First-principles data

| crystal | case | method | remark | reaction energy (each species adsorbed separately) [eV] |
|---|---|---|---|---|
| HCOOH* → HCO* + OH* on CO/Ir(111) (CO precoverage = 7.8 nm⁻²) | 1.03 nm² cell | r2SCAN+rVV10//rev-vdW-DF2 | not checked against measurements; the layer rearranges into a higher form than its reference, and a lower one may exist | 0.38 |
| RhCl(PF3)2(a) + Al(CH3)2(a) → Al(CH3)2Cl(a) + Rh(PF3)2(a) on a Rh(100) surface | - | r2SCAN+rVV10//rev-vdW-DF2 | this method puts whole depositions too far uphill; a bond is so stretched that an adsorbate may be little more than its pieces; a ligand is bound by another atom than usual | -0.25 |